First-principles data

PbCd3Se4 in R3m by optB88-vdW => E_f -0.6 eV atom⁻¹
orthorhombic Hf3 Nb1 O8 in Amm2, No. 38 by DFT-PBE => E_f -3.1 eV atom⁻¹